First-principles data

Sr3ZnN2O (space group P4/mmm) was studied in LAK (remark: doubtful), where its electron effective mass m* equals 0.56 mₑ.
Within r2SCAN meta-GGA, AgS$_4$ScZr (space group #74) is found to have an electron effective mass m* of 0.37 mₑ.
Al$_5$As$_2$N$_2$P (space group #8) was studied in HISS+SOC (remark: doubtful), where its electron effective mass m* equals 0.31 mₑ.
Within r²SCAN+D3(BJ)-ATM, AsCdPSn (space group #24) is found to have an electron effective mass m* of 0.04 mₑ.
Within r2SCAN meta-GGA, Ag2CuAsS4 (space group I-42m) is found to have an electron effective mass m* of 0.10 mₑ.
MgZnO2 (space group R3m) (+1% biaxial strain in the (0001) plane) was studied in GLLB-SC, where its electron effective mass m* equals 0.33 mₑ.
Within DFT (PBEsol), NO$_4$Rb$_2$Tl (space group #44) is found to have an electron effective mass m* of 0.83 mₑ.
Within WC, MgGa2PbN4 (space group I-42m) is found to have an electron effective mass m* of 0.08 mₑ.